Computed values

Crystal & System & Method & Remark & Average ECN of Ge & Mean Ge–ligand bond length [Å] & Mean Bader charge q$_B$ of germanium [e] & Mean bond-vector change far from the dopant atoms [Å] \\
\hline
unsupported ($\bar{1}$11) nanosheet comprising 6 cationic layers of m-ZrO$_2$ (P21/c) & bare, doped with 1 Ge for Zr per 44 Å² cell, dopants in the outermost cation layer & r2SCAN+rVV10 & not checked against measurements & 4.8 & 1.854 & 2.46 & 0.02 \\